DFT results

Within TASK, ScNaSSe (space group R3m, no. 160) is found to have an electron band mass of 0.73 m₀.
Al2CuAgS4 (space group I-42m, no. 121) (at 5 GPa) was studied in PBEsol, where its electron band mass equals 0.23 m₀.
Within r2SCAN, Ag2SrGeS4 (space group Pmn21, no. 31) (+1.5% biaxial strain in the (100) plane) is found to have an electron band mass of 0.23 m₀.
Within PBEsol, Mg2AsBiO6 (space group R3, no. 146) (on the lattice of Mg2ScBiO6) is found to have an electron band mass of 0.74 m₀.
Within PBEsol, Zn4CdS2Se3 (space group R3m, no. 160) is found to have an electron band mass of 0.11 m₀.
Al8PAs4Sb3 (space group R3m, no. 160) was studied in PBEsol (remark: doubtful), where its electron band mass equals 0.35 m₀.
Within r2SCAN, SnCd2Se3S (space group Cm, no. 8) (+3.6% uniaxial strain along [001], other dimensions held) is found to have an electron band mass of 0.20 m₀.
Within rev-vdW-DF2, Cd3PbSe2S2 (space group P1, no. 1) (P1 order with 68% unlike pairs) is found to have an electron band mass of 0.44 m₀.